Simulation summary

Calculations on a Ge dopant on an As site (site 1 of 2) in Ga<sub>4</sub>As<sub>3</sub>Bi (Amm2) (x_Ge = 4.17%) with DFT-PBEsol yield a calculated ε(lowest unoccupied) − ε(highest occupied) of 0.000 eV.

With hybrid DFT (HSE06), we obtain for a Si dopant on an Al site (site 2 of 2) in InGaAlSb<sub>3</sub> (P3m1) (x_Si = 25%) (remark: doubtful: the moment doesn't fit the electron count, so bands are partly filled on this k-mesh) a calculated ε(lowest unoccupied) − ε(highest occupied) of 0.000 eV, a net μ<sub>spin</sub> per cell of 0.778 μB and a maximum local spin moment of 0.156 μB.

Calculations on Ag<sub>4</sub>Hg<sub>2</sub>Sn<sub>2</sub>S<sub>5</sub>ClSe<sub>2</sub> (P1) (near configuration) with DFT-PBEsol yield a calculated ε(lowest unoccupied) − ε(highest occupied) of 0.154 eV.

Calculations on Ga4BAs4Sb (R3m) with HSEsol yield a calculated ε(lowest unoccupied) − ε(highest occupied) of 0.000 eV.

Calculations on BaCuN (P-1) with DFT-PBEsol yield a calculated ε(lowest unoccupied) − ε(highest occupied) of 0.000 eV.

With vdW-DF-C09, we obtain for Sb substituting for In (4-fold site) in tetragonal InTe (I4/mcm) (1 in 16) a calculated ε(lowest unoccupied) − ε(highest occupied) of 0.000 eV.

With optB88-vdW, we obtain for a neutral P vacancy (site 2 of 3) in Ga<sub>8</sub>P<sub>6</sub>AsSb (Amm2) (32-atom simulation cell) a calculated ε(lowest unoccupied) − ε(highest occupied) of 0.000 eV.

Calculations on Ga substituting for B (next to 2 As and 2 Sb) in B5P2As2Sb (Imm2) (1 in 25) with DFT-PBEsol yield a calculated ε(lowest unoccupied) − ε(highest occupied) of 0.104 eV.

With hybrid DFT (HSE06), we obtain for a Sb dopant on a Te site in SrLaAgSTe<sub>2</sub> (Cmcm) (1 out of 12) a calculated ε(lowest unoccupied) − ε(highest occupied) of 0.000 eV.

Calculations on a neutral interstitial Cu atom in Cs<sub>2</sub>NaAsBr<sub>6</sub> (Fm-3m) (30-atom simulation cell) with hybrid DFT (HSE06) yield a calculated ε(lowest unoccupied) − ε(highest occupied) of 1.557 eV, a net μ<sub>spin</sub> per cell of 1 μB and a maximum local spin moment of 0.270 μB.

With DSH, we obtain for a neutral O vacancy (4-fold site) in CaFeGaO4 (Cmcm) (28-atom cell) a calculated ε(lowest unoccupied) − ε(highest occupied) of 2.446 eV, a net μ<sub>spin</sub> per cell of 2 μB and a maximum local spin moment of 4.269 μB.

With optB88-vdW, we obtain for BaInVF<sub>6</sub> (P3m1) a calculated ε(lowest unoccupied) − ε(highest occupied) of 0.290 eV.